monoclinic Pb2O3 in No. 14 by r2SCAN meta-GGA → maximum phonon wavenumber 565 cm^-1, mean vibrational frequency 249 cm^-1, Debye temperature ΘD based on the mean phonon frequency ⟨ω⟩ 479 K, largest gap in the vibrational density of states (VDOS) 11 cm^-1, zero-point vibrational energy 46.4 meV per atom, specific heat capacity at constant volume cV (T = 298 K) 0.232 J/g·K